First-principles data

transition-state theory on r²SCAN+rVV10 (no better than guessing on published processes) run on bare TiN(100) versus amorphous Si3N4 with 4.3 NH2 and 4.3 NH per nm², initial uptake of (2,4-dimethylpentadienyl)(ethylcyclopentadienyl)ruthenium after the inhibitor butanethiol (100 Pa; a full layer wherever it stays), precursor at 10 Pa (remark: this method missed its lab check on sticking probabilities; first steps on ideal surfaces, not a film's selectivity; one patch of a glass that a learned potential made; the slab has a lower form; this approach missed its lab check on selectivity; uptake on Si3N4 may be too low; uptake on TiN(100) is rough) finished: log10 of the uptake rate on TiN(100) over that on Si3N4 (250 °C) = -61.2, log10 of the uptake rate on TiN(100) over that on Si3N4 (350 °C) = -52.4